Calculated properties

InAlP₂(P-4m2):C_P 1.56%, 3.4×10²⁰ cm⁻³ (atomically ordered alloy, neutral dopants on a regular lattice, r2SCAN cell of the dopant-free crystal, SOC off) was studied in LAK on r2SCAN geometries (remark: not checked against measurements), where its Fermi level position below the valence band maximum of the undoped host at the same hole concentration with a jellium background equals 0.141 eV.
ZnSe (F-43m) with Na on 3.12% of the Zn sites (6.9×10²⁰ cm⁻³) (periodic array of neutral dopants, at the undoped r2SCAN lattice, no spin-orbit coupling) was studied in LAK on r2SCAN geometries (remark: not checked against measurements), where its Fermi level position below the valence band maximum equals 0.122 eV and its depth of the Fermi level below the CBM equals 2.468 eV.
GaP (F-43m) with Zn on 3.12% of the Ga sites (7.7×10²⁰ cm⁻³) (periodic array of neutral dopants, at the undoped r2SCAN lattice, no spin-orbit coupling) was studied in TASK on r2SCAN geometries (remark: not checked against measurements), where its E_F depth below E_V (undoped host in the RBA, same hole density p) equals 0.229 eV and its electronic density of states at E_F from the undoped band structure, held rigid with the same number of valence band holes equals 5.2e+21 per eV per cm³.
Within TASK on r2SCAN geometries, GaAlAs2 (P-4m2) with Cd on 6.25% of the Ga sites (6.8×10²⁰ cm⁻³) (ordered alloy, periodic array of neutral dopants, at the undoped r2SCAN lattice, no spin-orbit coupling) (remark: not checked against measurements) is found to have a Fermi level position below the valence band maximum of 0.182 eV and a depth of the Fermi level below the CBM of 2.125 eV.
WS₂ (2H polytype, P63/mmc) containing 7.7×10²⁰ Sb atoms per cm³ on 2.08% of its S lattice sites (layered bulk, neutral dopants in a periodic supercell, undoped r2SCAN+rVV10 lattice parameters, without SOC) was studied in HSE06 on r2SCAN+rVV10 geometries (remark: not checked against measurements), where its E_F depth below E_V (undoped host in the RBA, same hole density p) equals 0.454 eV and its electronic density of states at E_F from the undoped band structure, held rigid with the same number of valence band holes equals 2.9e+21 per eV per cm³.
GaSb (F-43m) with Ge replacing 1.56% of the Sb atoms (2.7×10²⁰ cm⁻³) (non-SOC calculation, ordered array of charge-neutral dopants, undoped r2SCAN+rVV10 cell parameters) was studied in r2SCAN (remark: not checked against measurements), where its E_F depth below E_V (undoped host in the RBA, same hole density p) equals 0.163 eV and its electronic density of states at E_F from the undoped band structure, held rigid with the same number of valence band holes equals 2.6e+21 per eV per cm³.
Within LAK on r2SCAN geometries, SiGe (F-43m) with Be replacing 1.56% of the Si atoms (3.7×10²⁰ cm⁻³) (atomically ordered alloy, neutral dopants on a regular lattice, r2SCAN cell of the dopant-free crystal, SOC off) (remark: not checked against measurements) is found to have a Fermi level position below the valence band maximum of the undoped host at the same hole concentration with a jellium background of 0.289 eV.
MoTe₂ (2H polytype, P63/mmc) containing 4.1×10²⁰ V atoms per cm³ on 3.12% of its Mo lattice sites (layered bulk, neutral dopants in a periodic supercell, undoped r2SCAN+rVV10 lattice parameters, without SOC) was studied in TASK on r2SCAN+rVV10 geometries (remark: not checked against measurements; the sampled k-points may miss some valleys), where its Fermi level position below the valence band maximum of the undoped host at the same hole concentration with a jellium background equals 0.114 eV.
CdTe (F-43m) with Sb on 3.12% of the Te sites (4.5×10²⁰ cm⁻³) (periodic array of neutral dopants, at the undoped r2SCAN+rVV10 lattice, no spin-orbit coupling) was studied in TASK on r2SCAN geometries (remark: not checked against measurements), where its Fermi level position below the valence band maximum of the undoped host at the same hole concentration with a jellium background equals 0.127 eV.
Within r2SCAN, AlSb (F-43m) with C replacing 1.56% of the Sb atoms (2.7×10²⁰ cm⁻³) (non-SOC calculation, ordered array of charge-neutral dopants, undoped r2SCAN+rVV10 cell parameters) (remark: not checked against measurements) is found to have an E_F depth below E_V (undoped host in the RBA, same hole density p) of 0.110 eV and an electronic density of states at E_F from the undoped band structure, held rigid with the same number of valence band holes of 3.7e+21 per eV per cm³.
AlP (F-43m) with Cd replacing 3.12% of the Al atoms (7.6×10²⁰ cm⁻³) (periodic neutral impurities, r2SCAN lattice of the undoped host, spin-orbit coupling neglected) was studied in TASK on r2SCAN geometries (remark: not checked against measurements), where its Fermi level position below the valence band maximum of the undoped host at the same hole concentration with a jellium background equals 0.132 eV.
Within TASK on r2SCAN geometries, Cd-doped GaSb (F-43m, 6.25% of Ga sites substituted, 1.1×10²¹ cm⁻³) (non-SOC calculation, ordered array of charge-neutral dopants, undoped r2SCAN+rVV10 cell parameters) (remark: not checked against measurements) is found to have an E_F depth below E_V (undoped host in the RBA, same hole density p) of 0.415 eV and an electronic density of states at E_F from the undoped band structure, held rigid with the same number of valence band holes of 4.5e+21 per eV per cm³.